First-principles data

Calculations on the etch step (*O)SiF3 + HF(g) → *OH + SiF4(g) (HF breaking the last Si-O back bond; once the site has reacted with 2 HF) on NH<sub>2</sub>-terminated α-cristobalite SiO<sub>2</sub>(101) at 4.9 NH<sub>2</sub> nm⁻² (periodic slab with a lateral area of 1.63 nm²) with transition-state theory on HSE06-D3(BJ)//r2SCAN+rVV10 with a CCSD(T) cluster correction (remark: r2SCAN+rVV10 missed its lab check on barriers; the surface is metastable, as it has a lower form) yield a log10(r/s⁻¹) for barrier crossing per vacant site from the gas at 1 Torr and 250 °C of -4.5, a log10(r/s⁻¹) for barrier crossing per vacant site from the gas at 1 Torr and 600 °C of -1.9, a common logarithm of the rate coefficient in s⁻¹ for crossing the barrier from the adsorbed state at 25 °C of -10.7, a common logarithm of the rate coefficient in s⁻¹ for crossing the barrier from the adsorbed state at 250 °C of -0.8 and a common logarithm of the rate coefficient in s⁻¹ for crossing the barrier from the adsorbed state at 600 °C of 4.5.
With transition-state theory on rev-vdW-DF2//r2SCAN+rVV10, we obtain for the etch step (*Ge)2(*GeH)GeCl + H2O(g) → (*Ge)2GeCl(OH) + *GeH2 (H2O breaking the Ge-Ge dimer bond) on Ge(100)(2×1) with two H atoms per dimer (one on each Ge) (periodic slab with a lateral area of 1.28 nm²) (remark: r2SCAN+rVV10 missed its lab check on barriers) a log10(r/s⁻¹) for barrier crossing per vacant site from the gas at 1 Torr and 25 °C of -12.2, a log10(r/s⁻¹) for barrier crossing per vacant site from the gas at 1 Torr and 250 °C of -5.8, a log10(r/s⁻¹) for barrier crossing per vacant site from the gas at 1 Torr and 600 °C of -2.3, a common logarithm of the rate coefficient in s⁻¹ for crossing the barrier from the adsorbed state at 25 °C of -7.1, a common logarithm of the rate coefficient in s⁻¹ for crossing the barrier from the adsorbed state at 250 °C of 0.9 and a common logarithm of the rate coefficient in s⁻¹ for crossing the barrier from the adsorbed state at 600 °C of 5.1.